We ran LDA on r2SCAN+rVV10 geometries on a free-standing (112) film of 8 cation layers cut from tetragonal (P42/nmc) ZrO2 (indexed on a 3.6 × 3.6 × 5.2 Å cell, with 1 NH3 taken up on each face per 37 Å² cell) (remark: not checked against measurements; the bare film is only metastable; it may have no barrier to the lower form; only metastable) and found that its energy of adsorption on the initially bare film, per NH₃ (negative when energetically favoured) is -1.715 eV.

When a free-standing (101) film of 8 cation layers cut from polar orthorhombic (Pca21) HfO2 (polar axis c, 1×2 cell, with 3 × (F⁻ added on the positive face and O replaced by F on the negative face) per 73 Å² cell) is calculated with one-shot HSE06 on r2SCAN+rVV10 orbitals and geometries (remark: not checked against measurements; includes the effect of the field from its faces' net charge; the bare film is only metastable), the ΔE per added surface charge pair vs. the bare slab (HF consumed, H₂O released, ΔE < 0 is favorable) is -3.354 eV.

We ran one-shot HSE06 on r2SCAN+rVV10 orbitals and geometries on a free-standing (101) film of 6 cation layers cut from polar orthorhombic (Pca21) Hf0.5Zr0.5O2 (polar axis c, Hf and Zr in alternate planes, with 1 × (OH⁻ added on the positive face and H⁺ added on the negative face) per 37 Å² cell) (remark: not checked against measurements; the bare film is only metastable) and found that its ΔE per surface charge pair added by H₂O uptake, vs. the bare slab (negative if favorable) is -2.331 eV.